crystal, symmetry, functional, calculated Eg [eV]
SrCuNiF6, C2, HSE, 4.57
Ba2Ag3In4Sn, P-4m2, r²SCAN, 0.00
Ti8Bi9, P4/nmm, r²SCAN, 0.00
KSn2I5, I4/mcm, HSE, 2.00
BaUNpS6, P-31c, HSE, 2.18
Co2Zn3Si, Fd-3m, r²SCAN, 0.00
MnBO3, C2/c, HSE, 1.97
Mg3Mn2Al18, Fd-3m, r²SCAN, 0.00